DFT results

## wadeite-type K2Si4O9, (11-20)-oriented surface
r2SCAN results
remark: perhaps lowered by a distortion
surface energy: 1.34 J m-2